DFT results

formula, case, functional, remark, "infrared intensity (per cell, field normal to the surface) [km/mol]"
uncovered (111) face of rhodium, "band of the up-and-down vibration of H bonded to three Rh (one mode per cell) at the reacting site before the step Br* + H* → HBr (earlier: HBr dissociates at a bond to H), cell area 1.0 nm²", rev-vdW-DF2, not checked against measurements, 0.1